With DFT-r2SCAN, we obtain for Sb on N's site in β-Si3N4 [P63/m] (charge +2, on the N site with 3 Si at 1.73 Å) an atoms-in-molecules (AIM) charge of one nitrogen atom 2.3 Å from the defect's center of -2.15 e, a Si Bader charge averaged over 3 atoms located 2.4 Å from the center of the defect of 2.91 e, an atoms-in-molecules (AIM) charge of one nitrogen atom 2.8 Å from the defect's center of -2.25 e, a N Bader charge averaged over 6 atoms located 3.0 Å from the center of the defect of -2.31 e, a N Bader charge averaged over 3 atoms located 3.1 Å from the center of the defect of -2.30 e and a Si Bader charge averaged over 3 atoms located 3.2 Å from the center of the defect of 3.06 e.
Calculations on an N atom (in C12H34N4Zr; bonded to H, 2 C and Zr; donating an H bond to O) of reacted Zr(NEtMe)4 (turned into C12H34N4Zr (with H2 from the slab, on O)) on hydroxylated α-cristobalite SiO2(101) (single silanols, 4.9 OH/nm²) (coverage 0.61 per nm²) with r2SCAN on r2SCAN+rVV10 geometries (remark: other products may be lower) yield a N Bader charge (ground state) of -1.27 e, a N Bader charge (core-hole state, incl. hole charge) of -1.22 e and a Bader electrons gained by the adsorbate upon core-hole creation (overestimates the charge transfer) of 0.10.
With r2SCAN on r2SCAN+rVV10 geometries, we obtain for an N atom (bonded to 2 Ru and Al of the surface) of reacted NO (split into N (on Al and Ru) and O (on Al and Ru)) on bare RuAl(110) surface (coverage 1.00 per nm²) (remark: other products may be lower) a N Bader charge (ground state) of -1.07 e, a N Bader charge (core-hole state, incl. hole charge) of -1.06 e and a Bader electrons gained by the adsorbate upon core-hole creation (overestimates the charge transfer) of 1.00.
With r2SCAN on r2SCAN+rVV10 geometries, we obtain for a surface N atom (bonded to 3 Al, and to Si of the adsorbate; 0.2 Å above the adsorbate-free surface's top heavy atom) beside reacted SiMe3(NMe2) (split into C4H12NSi (on Al and N) and CH3 (on Al)) on bare AlN(10-10) surface (coverage 1.08 per nm²) (remark: other products may be lower) a N Bader charge (ground state) of -2.38 e and a N Bader charge (core-hole state, incl. hole charge) of -1.77 e.